α-boric oxide, relaxed from P31; MACE-MPA-0 (machine-learned potential); total energy with respect to the P3121 structure: 0.00 meV per atom
Ga2AlB2P5 (R3m); PET-OMAD-S (machine-learned potential); average volume per atom: 16.5 Å^3/atom
Cu3Ti-type Cu$_3$Sn, +2.4% axial strain along [010] at fixed cross-section; WC; N(E) within ~0.2 eV of E$_F$: 0.263 states/eV per atom
BaAuSn (Pnma, orthorhombic); SG4; average volume per atom: 27.3 Å^3/atom
Pb$_2$BO$_3$Br (P321, trigonal); AM05; elastic tensor component C$_{13}$: 12.11 GPa; elastic tensor component C$_{33}$: 30.67 GPa; elastic tensor component C$_{44}$: 9.97 GPa; isotropic Poisson ratio (VRH): 0.305; speed of sound (longitudinal, polycrystalline): 2.704 km s⁻¹; aggregate shear-wave velocity V$_S$: 1.433 km s⁻¹
AgCu2Al3 (P-3m1); r2SCAN meta-GGA; average volume per atom: 14.1 Å^3/atom
CS14 (R-3m), at 4.5 GPa; PET-OMat-S+D3(BJ) (machine-learned potential) (remark: without LO-TO splitting); highest-frequency Γ mode without LO–TO splitting: 1517 cm^-1
GaIn3AlN5 (R3m), -0.75% uniaxial strain along [11-20]; PET-OMAD-S (machine-learned potential); strain energy per atom: 0.430 meV per atom; longitudinal stress in uniaxial tension (+) or compression (−): -1.335 GPa
LaIr3B (Pm-3m); DFT-LDA; N(E) within ~0.2 eV of E$_F$: 0.538 states/eV per atom
Ir$_3$Fe$_3$Pt (Cmcm, orthorhombic); PBEsol+DMFT; largest local d moment surviving at long times in the paramagnet: 2.215 μB; largest equal-time local magnetic moment of any d shell: 2.607 μB
zinc tin trioxide (I4/mcm, tetragonal); DFT (PBEsol) (remark: doubtful); m$_h$* (harmonic average over directions): 1.853 m_0
Ga$_2$Al$_3$N$_5$ (Imm2, orthorhombic), shear strain of +6.75% between the [001] and [100] directions; r2SCAN meta-GGA; electron effective mass m*: 0.26 m_0